Calculated properties

Calculations on W substituting for Mo (site 3 of 3) in TiMoN2 in C2/m (1 in 8) with DFT-PBEsol yield a lattice parameter a of 9.809 Å, a cell length b of 5.658 Å, a lattice parameter c of 5.543 Å, an average of the 6 shortest interatomic distances from the doping site of 2.124 Å and a relative change in mean atomic volume of 0.085 %.